optB88-vdW predicts that Cd1 Ga1 Sb1 Te1 (space group R3m, #160) has a lowest zone-center optical phonon frequency (negative if imaginary) of 29.50 1/cm. DFT (LDA) gives PtH2Br2 (space group Cmmm) a lowest zone-center optical phonon frequency (negative if imaginary) of 76.58 1/cm. DFT-PBEsol gives chalcopyrite ZnSiN₂ (+3% biaxial strain in the (110) plane, other dimensions held) a lowest zone-center optical phonon frequency (negative if imaginary) of 165.0 1/cm. DFT-HSE06 predicts that CaPdH6 (space group R-3m) has a lowest zone-center optical phonon frequency (negative if imaginary) of 100.4 1/cm. PET-OMAD-S (machine-learned potential) gives Ge7 Sn3 (space group R3m, #160) a lowest zone-center optical phonon frequency (negative if imaginary) of 19.39 1/cm. PET-OMat-S (machine-learned potential) predicts that Ag1 Cu4 Pt4 Ti1 (space group Pmmm, #47) (at 20 GPa) has a lowest zone-center optical phonon frequency (negative if imaginary) of 46.82 1/cm. DFT-HSE06 predicts that LuCoC2 (space group Amm2) (+2.25% shear strain between [001] and [010]) has a lowest zone-center optical phonon frequency (negative if imaginary) of 164.1 1/cm. DFT-r2SCAN predicts that Ge7 Si1 (space group P3m1, #156) has a lowest zone-center optical phonon frequency (negative if imaginary) of 54.33 1/cm, a lattice thermal conductivity (κxx + κyy + κzz)/3 at room temperature of 42.07 W/mK, a κph(300 K) perpendicular to the c axis of 46.49 W/mK, a c-axis κ_lat at room temperature of 33.22 W/mK and a directionally averaged lattice thermal conductivity at room temperature without isotope scattering of 48.18 W/mK. DFT-HSE06 predicts that MoSi2-type Au₂Al (+3% biaxial strain in the (110) plane, other dimensions held) has a lowest zone-center optical phonon frequency (negative if imaginary) of 57.97 1/cm. DFT (LDA) gives WSi (space group P4/nmm) a lowest zone-center optical phonon frequency (negative if imaginary) of 172.3 1/cm. PET-OMat-S (machine-learned potential) predicts that Hf1 Mo4 Ta1 (space group P3̄m1, #164) has a lowest zone-center optical phonon frequency (negative if imaginary) of 119.6 1/cm. DFT-r2SCAN gives Cu2 Ge1 Hg1 S1 Se1 Te2 (space group Cm, #8) (on the lattice of Cu2HgSiSTe2Se) a lowest zone-center optical phonon frequency (negative if imaginary) of 22.98 1/cm. DFT-r2SCAN predicts that Bi2 Li2 Mg1 Zn1 (space group P4̄m2, #115) has a lowest zone-center optical phonon frequency (negative if imaginary) of 45.21 1/cm. DFT-r2SCAN predicts that Mg4 S1 Se1 Te2 (space group R3m, #160) has a lowest zone-center optical phonon frequency (negative if imaginary) of 32.06 1/cm. PET-OMat-S (machine-learned potential) predicts that Sc2RuCd2 (space group I4/mmm) (on the lattice of Sc2RuZn2) has a lowest zone-center optical phonon frequency (negative if imaginary) of 120.6 1/cm. DFT-PBEsol gives I4 In2 Sn1 (space group C2/m, #12) (at 0.5 GPa) a lowest zone-center optical phonon frequency (negative if imaginary) of 30.76 1/cm.